DFT results

crystal & case & method & remark & initial-state N 1s binding-energy shift caused by the defect (one atom 2.9 Å from the defect's centre) [eV] & initial-state N 1s binding-energy shift caused by the defect (one atom 3.1 Å from the defect's centre, the 3rd highest in value of 3 sorts there) [eV] & initial-state N 1s binding-energy shift caused by the defect (one atom 3.1 Å from the defect's centre, the 2nd highest in value of 3 sorts there) [eV] & initial-state N 1s binding-energy shift caused by the defect (one atom 3.1 Å from the defect's centre, the highest in value of 3 sorts there) [eV] & initial-state N 1s binding-energy shift caused by the defect (one atom 3.2 Å from the defect's centre) [eV] & initial-state Si 2p binding-energy shift caused by the defect (one atom 3.2 Å from the defect's centre) [eV] \\
\hline
SiO2 with an underlying Si3N4 layer & N vacancy (charge -3; 6.2 Å into the amorphous Si3N4 from the interface; nearest its centre are Si at 1.4 Å, Si at 1.7 Å and Si at 1.8 Å) in a stack & PBEsol on HSE06 geometries & atoms' shifts narrowly missed their lab check; one small model of the interface; not converged with the cell's size & -2.05 & -1.42 & -1.23 & -0.84 & -1.30 & -1.05 \\